Computed values

L12 Pt3Fe (Pm-3m), (111) surface, 4.5 Å film | r2SCAN (remark: not the ground state) | magnetic moment 1.15 μB/atom
Co1 Fe1 O2 (P4/mmm) | PBEsol (remark: not the ground state) | magnetic moment 1.73 μB/atom